Simulation summary

compound, space group, case, functional, remark, result, lab value
double perovskite strontium magnesium tungstate, I4/m, "ion: Fe3+, site: Mg", r2SCAN+U, -, energy of Fe³⁺'s emission from r2SCAN+U 1.13 eV, -
Zn₅BeGa₂Al₁₀O₂₄, C2, -, r2SCAN, -, net moment 0.0 μB/atom, -
Cs₃MoO₅, I4/mmm, -, r2SCAN, -, net moment 0.0 μB/atom, -
Ti₃SnO₈, P2, -, "G0W0@r2SCAN, before the exciton", -, "computed band gap by G0W0, before the exciton 4.16 eV", -
AlTaCl₈, C2/m, -, HSE06, -, computed band gap 3.9 eV, -
Cr₂₂VReO₇₂, Pm, -, r2SCAN+rVV10, -, energy above competing phases 56 meV/atom, -
Pb₂BeSi₂O₇, C2/c, (1 1 0) surface, r2SCAN, -, adsorption energy of H2O -0.94 eV, -
rock-salt LiBr, Fm-3m, (100) surface, r2SCAN+rVV10, -, surface energy 0.2 J/m2, -
As₆S₅, P1, ISPIN = 1, r2SCAN+rVV10, -, energy of formation -0.1 eV/atom, -
Ac₆Sb₅F₃, P2/c, -, G0W0@r2SCAN (with r2SCAN's spin-orbit coupling added), -, computed least direct gap by G0W0 with spin-orbit coupling 0.21 eV; computed excess of the least direct gap over the band gap by G0W0 with spin-orbit coupling 0.04 eV, -
Sc2VO5, Cmc21, (110) surface, r2SCAN+rVV10, -, surface energy 1.0 J/m2, -
Ag₄Si₅O₁₂, I4̄, -, r2SCAN, -, bulk modulus 28 GPa, -
Mg₃RuGa₂, Immm, -, r2SCAN, -, density 4.90 g/cm³; energy above competing phases 38 meV/atom; cohesive energy 3.06 eV/atom; states at Fermi level 0.34 per eV per atom, -
CaAl₂SiO₆, C2, -, an estimate of Ce³⁺'s light (r2SCAN+U ΔSCF and a learned potential's force constants), -, estimated Stokes shift of Ce³⁺ 0.33 eV; estimated width of each of Ce³⁺'s two emission bands at 300 K 242 meV, -
CaMgS₂, R3̄m, -, HSE06, -, computed least direct gap 4.75 eV, -
Hg₅CdZn₂S₈, P4̄2m, -, r2SCAN, -, net moment 0.0 μB/atom, -
Cs₂Sr₂HfTi₂O₈F₂, Fmm2, -, r2SCAN+rVV10, -, density 5.77 g/cm³; energy above competing phases 53 meV/atom; cohesive energy 6.13 eV/atom, -
Cu12Zn6Ge5TeSe24, C2, -, HSE06, -, volume 22 Å³/atom, -
In₂TeSe₄, I4/m, -, r2SCAN+rVV10, -, binding energy of a hydrogen-like donor 11.1 meV; orbital radius of a hydrogen-like donor 36.9 Å; static permittivity that screens a point charge 17.6, -
beta-MoGe2, I4/mmm, -, r2SCAN, -, density 8.87 g/cm³; energy above competing phases 47 meV/atom; cohesive energy 4.55 eV/atom; states at Fermi level 0.12 per eV per atom, "density 8.91 g/cm³ (β, MoSi2 type, calculated from X-ray cell)"
Ta₃O, C2/m, (3 1 0) surface, r2SCAN, -, work function 4.6 eV, -
La₂Y₈HgN₁₀, I4/mmm, -, r2SCAN, -, mean surface energy of the equilibrium shape 0.48 J/m²; share of the equilibrium shape on its main form of face 63 %; flatness of the equilibrium shape 3.47; elongation of the equilibrium shape 1; sphericity of the equilibrium shape 0.68; formation energy of a 5 nm particle -1.661 eV per atom, -
Mg4MnTaN6, C2/m, (132) surface, r2SCAN, -, surface energy 0.8 J/m2, -
Ag₄₇S₂₄I, P2/m, "(1 0 1) surface, alternative termination", r2SCAN, may be polar, surface energy 0.3 J/m2, -